Q: What does r²SCAN give for Zn<sub>3</sub>ScN<sub>3</sub> (R3m, No. 160)?
A: The total magnetic moment per atom is 0.00 μ_B/atom.

Task: estimate the r²SCAN result for YB<sub>3</sub>O<sub>6</sub> (Ibam, No. 72).
Answer: total magnetic moment per atom 0.00 μ_B/atom

Q: What does r²SCAN give for K<sub>4</sub>BN<sub>2</sub>Cl (P-1, No. 2)?
A: The total magnetic moment per atom is 0.00 μ_B/atom.

Task: estimate the r²SCAN result for LaTaCuSi (Pmmm, No. 47).
Answer: total magnetic moment per atom 0.00 μ_B/atom

Q: What does r²SCAN give for Al<sub>2</sub>MoO<sub>5</sub> (C2/c, No. 15) (remark: the magnetic order is undecided)?
A: The total magnetic moment per atom is 0.05 μ_B/atom.

Q: What does r2SCAN+U give for Cu<sub>2</sub>Zn<sub>2</sub>MnSnO<sub>6</sub> (Pm, No. 6)?
A: The total magnetic moment per atom is 0.00 μ_B/atom.

Task: estimate the r²SCAN result for CaMgO<sub>2</sub> (P4/n, No. 85).
Answer: total magnetic moment per atom 0.00 μ_B/atom

Q: What does r2SCAN+rVV10 give for Ca3LaGaSb4 (P21/c)?
A: The total magnetic moment per atom is 0.00 μ_B/atom.